compound, symmetry, theory, cell volume per atom [Å^3/atom]
Os₄Ga, I4/m, optPBE-vdW, 14.6
ZnBa₂CuO₄, P4/mmm, MACE-MPA-0 (machine-learned potential), 18.1
NiCu₃Al₄, Cmmm, MACE-MPA-0 (machine-learned potential), 12.9
Sc3GaO, P63/mmc, r2SCAN, 16.6